Compound & Symmetry & Method & Bulk elastic modulus [GPa] \\
\hline
AlZnTi$_3$ & Cmcm, no. 63 & r2SCAN meta-GGA & 112 \\